DFT results

Task: estimate the r2SCAN+rVV10 result for the band of the antisymmetric C-H stretch of CH3 bonded to Si (2 modes per cell) at the reacting site after the step SiH3CH3(g) → SiH2CH3* + H* (at the two atoms of one dimer (bare Ge and bare Ge)) on (2×1) Si(001) with H termination everywhere else (A_cell = 2.4 nm²) (remark: the product may have lower forms).
Answer: position of the band's lowest-lying mode in the harmonic approximation 3098 cm-1 and upper end of the band's harmonic frequency range 3114 cm-1

Task: estimate the r2SCAN+rVV10 result for the band of the antisymmetric deformation of CH3 bonded to N (mixed with the antisymmetric deformation of CH3 bonded to C; scissor of CH2 bonded to C and N; 7 modes per cell) at the reacting site after the step O-H* + Hf(NEtMe)4 → O-Hf(NEtMe)3* + HNEtMe on α-cristobalite SiO₂(101) slab bearing 4.9 single silanols (≡Si-OH) per square nanometer of surface (A_cell = 1.6 nm²) (remark: such values missed their lab check in r2SCAN+rVV10; the product may have lower forms).
Answer: position of the band's lowest-lying mode in the harmonic approximation 1457 cm-1 and upper end of the band's harmonic frequency range 1506 cm-1

Q: What does r2SCAN+rVV10 give for the band of the bend of OH bonded to Si (mixed with the bend of NH bonded to two Si; motion of the slab's own bonds; 9 modes per cell) on β-phase Si₃N₄ (0001) surface with areal densities of 6.0 OH/nm² and 6.0 NH/nm² (A_cell = 1.5 nm²) (remark: such values missed their lab check in r2SCAN+rVV10)?
A: The position of the band's lowest-lying mode in the harmonic approximation is 990 cm-1, the upper end of the band's harmonic frequency range is 1017 cm-1, the harmonic infrared absorption frequency for surface-normal polarisation is 1017 cm-1 and the harmonic IR band position for light polarized parallel to the surface is 990 cm-1.

Task: estimate the r2SCAN+rVV10 result for the band of the antisymmetric C-H stretch of CH3 bonded to N (the lower in wavenumber of 2 such; 9 modes per cell) at the reacting site after the step Ge-H* + Hf(NMe2)4 → Ge-Hf(NMe2)3* + HNMe2 on H-terminated Ge(100)-(2×1) (one H per dimer atom) (A_cell = 1.3 nm²) (remark: the product may have lower forms).
Answer: position of the band's lowest-lying mode in the harmonic approximation 2976 cm-1 and upper end of the band's harmonic frequency range 3012 cm-1

Task: estimate the r2SCAN+rVV10 result for the band of the antisymmetric deformation of CH3 bonded to O (6 modes per cell) at the reacting site after the step O-H* + Hf(OMe)4 → O-Hf(OMe)3* + MeOH on OH-covered monoclinic HfO₂(1̄11) (2.3 terminal OH nm⁻², 2.3 bridging OH nm⁻²) (A_cell = 1.3 nm²) (remark: such values missed their lab check in r2SCAN+rVV10; the product may have lower forms).
Answer: position of the band's lowest-lying mode in the harmonic approximation 1480 cm-1 and upper end of the band's harmonic frequency range 1506 cm-1

Task: estimate the r2SCAN+rVV10 result for the band of the bend of OH bonded to two Al (mixed with the bend of OH bonded to two Al and Hf; the 2nd highest in wavenumber of 4 such; 2 modes per cell) at the reacting site after the step O-H* + O-HfCl3* → (O)2HfCl2* + HCl (earlier: HfCl4 binds at O-H and loses Cl as HCl) on hydroxylated α-Al2O3(0001), with 15.3 bridging OH per nm² (1.4 nm² cell) (remark: such values missed their lab check in r2SCAN+rVV10; the product may have lower forms).
Answer: position of the band's lowest-lying mode in the harmonic approximation 928 cm-1 and upper end of the band's harmonic frequency range 943 cm-1